Simulation summary

With revTPSS, we obtain for PbGeCTe in R3m, no. 160 (remark: doubtful) a density of states within about 0.2 eV of the Fermi level of 0.112 states/eV per atom.